Compound	System	Theory	Remark	Result
a-SiO₂ with OH coverage of 4.1 nm⁻²	C atom (in C4H12N, which has no bond to the surface; bonded to 2 H, N and C; one of 2 alike) of reacted HNEt2 (turned into C4H12N (with H from the slab, with no bond to the surface)), adsorbate coverage of 0.69 per nm²	r2SCAN ΔSCF on r2SCAN+rVV10 geometries	not checked against measurements; one small patch, and a learned potential made the glass; the surface is metastable, as it has a lower form; other products may be lower	core-level C 1s binding-energy shift (relative to C bonded to 2 H, N and C in gaseous HNEt2) 0.98 eV; initial-state part of the C 1s shift (relative to C bonded to 2 H, N and C in gaseous HNEt2) 1.73 eV; final-state (screening) part of the C 1s shift (relative to C bonded to 2 H, N and C in gaseous HNEt2) -0.75 eV
bare Pt(111) slab	C atom (in C5H5Ru; bonded to H, 2 C and Ru; one of 5 alike) of the adsorbed product of the step RuCp2 → Ru(C5H5)* + C5H5*, adsorbate coverage of 0.94 per nm²	PBEsol ΔSCF on r2SCAN+rVV10 geometries	not checked against measurements; the program warned about the relaxation's electronic state; the product may have lower forms	ΔBE(C 1s) vs. C bonded to H, 2 C and Ru in RuCp2(g) after adding Φ of the adsorbate-free surface 0.10 eV